ZnTeMoO6, nanosheet / PBEsol / electron affinity: 4.83 eV